formula; space group; case; theory; remark; result
beta-silicon nitride; -; substitutional Pt on the Si site (Pt_Si), charge +1, spin 1/2, about Cs symmetry, nucleus: N with 3 Si at 1.71 to 1.73 Å, 4.39 Å from the atom with the most spin; r²SCAN on HSE06 geometries; -; "¹⁴N nuclear quadrupole coupling constant -1.96 MHz; Voronoi spin population of the atom 0.030 electrons"
wurtzite GaN; P63mc; Al on Ga's site next to interstitial N, charge +2, spin 1/2, about C1 symmetry, nucleus: N with 1 N at 1.18 Å and 2 Ga at 2.06 to 2.12 Å, 1.18 Å from the atom with the most spin; r²SCAN on HSE06 geometries; -; "¹⁴N nuclear quadrupole coupling constant 4.12 MHz; Voronoi spin population of the atom 0.267 electrons"
aluminum nitride (AlN); -; N vacancy (V_N), charge -2, spin 1/2, about Cs symmetry, nucleus: N with 4 Al at 1.87 to 2.02 Å, 2.02 Å from the atom with the most spin, mean of 2 alike; hybrid DFT (HSE06); the sign means little, as η is near 1; "¹⁴N nuclear quadrupole coupling constant -0.40 MHz; EFG asymmetry parameter η 0.98"